{"formula": "triclinic SrBi15Ti12O48", "sg": "P1, #1", "xc": "r2SCAN shifted to the HSE06 gap", "computed optical absorption onset relative to Eg [eV]": 0.12, "threshold energy for direct absorption of 10 per micrometer [eV]": 4.12, "absorption coefficient at 589 nm from direct transitions [per μm]": 4.8, "ideal solar cell efficiency η (thickness L = 0.5 μm, direct absorption) [%]": 18.8}
{"formula": "LiVCoGa", "sg": "F-43m", "xc": "r²SCAN", "E_form [eV per atom]": -0.23}
{"formula": "orthorhombic FrCuMgSe2", "sg": "Cmme, #67", "xc": "r2SCAN+rVV10", "Cu 3d electron count per atom (filled states)": 9.8, "mean energy of the filled copper 3d states measured from the valence band edge [eV]": -1.20, "Se 4p electron count per atom (filled states)": 5.2, "mean energy of the filled selenium 4p states measured from the valence band edge [eV]": -2.24}
{"formula": "orthorhombic SrRhCu3", "sg": "Cmcm, #63", "xc": "r²SCAN", "plasma energy [eV]": 3.53, "√⟨v_F²⟩ [×10⁵ m/s]": 4.30, "λ × ρ0 [×10⁻¹⁶ Ω m²]": 18.5, "ħω_p,min [eV]": 2.89, "highest plasma frequency ωp in any direction [eV]": 4.39, "best-axis ρλ [×10⁻¹⁶ Ω m²]": 12.1}